DFT-HSE06 run on AgFr2SbCl6 in Fm-3m, no. 225 finished: calculated widest gap in the density of states around E_F = 2.330 eV, calculated energy of the lowest unoccupied state relative to the highest occupied state = 2.330 eV